First-principles data

Crystal	Case	Functional	Remark	Bader charge of Ni (ground state) [e]	Bader charge of Ni (with the core hole, counting its charge) [e]
clean (010) face of orthorhombic NiSi (Pnma, shortest axis b)	surface Ni atom (bonded to 4 Si, and to Ge of the adsorbate; 0.1 Å above the adsorbate-free surface's top heavy atom) beside reacted GeCl4 (split into Cl3Ge (on Ni and Si) and Cl (on Si)), θ = 0.89 nm⁻²	r2SCAN on r2SCAN+rVV10 geometries	the thin slab distorts; the surface is metastable, as it has a lower form; other products may be lower	-0.53	-0.14